monoclinic Fe2CoNiB4 [Pm], neutral vacancy on the Co sublattice, 32-atom cell by PBE -> electronic density of states near the Fermi level (within about 0.4 eV) 0.569 states/eV per atom, degree of spin polarisation around EF -33.75 %, total spin magnetic moment of the cell 5.001 μ_B, highest spin magnetic moment among all atomic sites 0.871 μ_B